{"formula": "bare (0001)-oriented ruthenium surface", "case": "surface Ru atom (bonded to 9 Ru, and to Hf of the adsorbate; level with the adsorbate-free surface's top heavy atom) beside intact adsorbed HfCp2Cl2, adsorbed at a surface density of 0.99 × 10¹⁴ per cm²", "xc": "r2SCAN+rVV10", "remark": "partly dissociated, with a bond stretched by over 18%", "bond length Ru-Hf (to the adsorbate) [Å]": 2.58}